Simulation summary

bixbyite In2O3 [Ia-3], Si on In's site next to a vacancy of In; r²SCAN (remark: the host may rearrange around Si_In–v_In(+1)); charge-state transition level (+/2-) referenced to the VBM: 1.17 eV
Er3CuSnS7 [P63], interstitial H; r2SCAN with HSE06 band edges (remark: 4f levels left out); charge-state transition level (+/-) referenced to the VBM: 1.84 eV; charge-state transition level (+/-) under the CBM: 0.65 eV
CdBeS2 [#33], sulfur on the cadmium site (SCd); r2SCAN with HSE06 band edges; charge-state transition level (-/2-) referenced to the VBM: 2.21 eV; charge-state transition level (-/2-) under the CBM: 1.39 eV
Ca2HfZrO6 [#14], hafnium vacancy (VHf); HSE; charge-state transition level (4+/3+) referenced to the VBM: 0.20 eV; charge-state transition level (4+/3+) under the CBM: 5.66 eV; charge-state transition level (0/4-) referenced to the VBM: 1.88 eV; charge-state transition level (0/4-) under the CBM: 3.97 eV